* Pt5PbSi (P4/mmm): PBEsol density of states N(E) averaged over approximately EF ± 0.4 eV 0.224 states/eV per atom
* Ti5Se4 (I4/m, no. 87), cerium incorporated on the titanium sublattice (Ce_{Ti}) (12-fold site), 1-in-15 replacement: r²SCAN density of states N(E) averaged over approximately EF ± 0.4 eV 0.684 states/eV per atom
* Mo2CoNiSi2 (R3m), Zn substituting for Si (4-fold site), 1 in 8: PBEsol density of states N(E) averaged over approximately EF ± 0.4 eV 1.135 states/eV per atom
* Pt2AuCu5 (I4/mmm, no. 139): HSE06 density of states N(E) averaged over approximately EF ± 0.4 eV 0.240 states/eV per atom
* Ga4NP2Sb (Pmm2): PBEsol density of states N(E) averaged over approximately EF ± 0.4 eV 0.175 states/eV per atom
* Sr2HgPd4Sb3 (P-4m2): TM density of states N(E) averaged over approximately EF ± 0.4 eV 0.459 states/eV per atom
* CrRu5 (P1, no. 1): r²SCAN density of states N(E) averaged over approximately EF ± 0.4 eV 0.894 states/eV per atom
* SrIrCoO6 (P312, no. 149), neutral oxygen-site vacancy (V_{O}), 27-atom simulation cell: optPBE-vdW density of states N(E) averaged over approximately EF ± 0.4 eV 0.651 states/eV per atom
* Y5Pt2Ag (I4/mcm, no. 140): HSE06 density of states N(E) averaged over approximately EF ± 0.4 eV 0.813 states/eV per atom
* Ti (P6/mmm): vdW-DF-cx density of states N(E) averaged over approximately EF ± 0.4 eV 1.208 states/eV per atom
* Sc3Zn4Si2 (P31m), In substituting for Si, 1 in 6: HSE06 density of states N(E) averaged over approximately EF ± 0.4 eV 0.255 states/eV per atom
* ScPtZn (P31m, no. 157), neutral scandium-on-zinc antisite (Sc_{Zn}), 27-atom simulation cell: r²SCAN+D3(BJ) density of states N(E) averaged over approximately EF ± 0.4 eV 0.630 states/eV per atom
* Ti4NbCN4 (R-3m, no. 166), phosphorus incorporated on the nitrogen sublattice (P_{N}) (next to 6 Ti), 8.33% P doping: PBEsol density of states N(E) averaged over approximately EF ± 0.4 eV 0.393 states/eV per atom
* La5Ir2Sn (Fmmm, no. 69), bismuth incorporated on the tin sublattice (Bi_{Sn}), 1-in-4 replacement: MGGAC density of states N(E) averaged over approximately EF ± 0.4 eV 0.939 states/eV per atom
* Ga2Al3N4P (I-4m2), As substituting for N (next to 4 Al), 25% As: PBEsol density of states N(E) averaged over approximately EF ± 0.4 eV 0.097 states/eV per atom
* delta-FeAl3Si2 (Pbcn, no. 60): HSEsol density of states N(E) averaged over approximately EF ± 0.4 eV 0.210 states/eV per atom